Ca1 Se3 Sn2 [No. 164] was studied in DFT-PBEsol (remark: doubtful: two programs disagree under PBEsol), where its refractive index at 589 nm equals 5.110.